At the PBEsol+SOC level, FeCN₂ (iron(II) carbodiimide) [Cmcm] shows a net magnetic moment μ of 0.00 μ_B/atom.